{"formula": "Mg₅ZnO₆", "sg": "C2/m, monoclinic", "case": "(100) surface plane, 19.0 Å film", "xc": "PBEsol", "EA [eV]": 1.82}